Simulation summary

Q: What does PBEsol give for a single Co adatom at an A step (with a square microfacet) of Pt(111)?
A: The energy at the step's foot relative to the terrace is -1.086 eV.

Q: What does PBEsol give for a single In adatom at an A step (with a square microfacet) of Ir(111)?
A: The energy at the step's foot relative to the terrace is -1.190 eV.